{"formula": "Nb monomer on monolayer WS2", "xc": "r2SCAN+rVV10", "remark": "this method missed its lab check on metal adatoms; one such structure, met by chance", "adsorption energy from the free atom, once it has entered or rearranged the surface [eV]": -3.675}